Calculated properties

## TiSi (space group Pnma, No. 62), Ru in solid solution, chemical-potential range limited by precipitation of the pure elements or by vacancies forming spontaneously, without other compounds as competing phases
RPBE on r²SCAN geometries results
remark: the same calculation in r2SCAN missed its lab check
Q (V_Ti mechanism, equilibrium, Ti-rich, from the most stable site): 7.16 eV
equilibrium Ea for Ti-vacancy-assisted diffusion from the ground-state site, Si-rich: 4.23 eV

## TiN (space group Fm-3m, No. 225), Sc in solid solution, chemical-potential range limited by precipitation of the pure elements or by vacancies forming spontaneously, without other compounds as competing phases
r2SCAN meta-GGA results
remark: this method missed its lab check
Q (V_Ti mechanism, equilibrium, Ti-rich, from the most stable site): 6.12 eV
equilibrium Ea for Ti-vacancy-assisted diffusion from the ground-state site, N-rich: 3.91 eV